DFT results

Compound, Space group, System, Functional, Result
Zr3Sn, P63/mmc, -, r²SCAN+rVV10, mean density of states in a window of roughly ±0.2 eV centred on EF 0.789 states/eV per atom
ZnHg3Te4, P-43m, -, r2SCAN meta-GGA, V/N 33.7 Å3/atom
Mn3Ga, Pmm2, -, HSE12s, V/N 18.2 Å3/atom
K2TaSBr5, I4mm, -, DFT-LDA, calculated bandgap 1.55 eV
BiF3 (bismuth fluoride), Cmcm, -, r²SCAN+D3(BJ), median optical transition energy E_med 8.641 eV
BeCu2GeS4, Aem2, -, HSE06 hybrid DFT, calculated bandgap 2.01 eV
Pd5Cu3, P4/mmm, +1.5% [100]/[001] shear strain, BLYP, mean density of states in a window of roughly ±0.2 eV centred on EF 0.975 states/eV per atom
ZrNbInC, P-3m1, -, OFR2, mean density of states in a window of roughly ±0.2 eV centred on EF 0.325 states/eV per atom